DFT results

crystal  symmetry  case  functional  work function φ [eV]
V7Ga  I4/mmm  (110) surface, ending in V3Ga over 4 V  r2SCAN  3.47
Pd5MgAs  P4/mmm  (100)-oriented surface, MgPd2 termination above Pd3As  r2SCAN  4.28
C15 Cr2Ta  -  (111)-oriented surface, Ta termination above Cr  r2SCAN  4.22
Co3YP2  Pmmn  (010)-oriented surface, Co3YP2 termination above Co  r2SCAN  4.06
Ga3Zr2  Fdd2  (111)-oriented surface, Zr termination above Ga  r2SCAN  3.71
Al4HfC4  P-3m1  (01-11)-oriented surface, Al termination above Al, HfC2, Al, Al and C  r2SCAN  3.92
InNiY  P-62m  (0001)-oriented surface, Y3Ni termination above Ni2In3  r2SCAN  3.00
double perovskite OsNiBa2O6  -  (100)-oriented surface, half a plane of Ba2O2 termination above NiOsO4  r2SCAN  2.31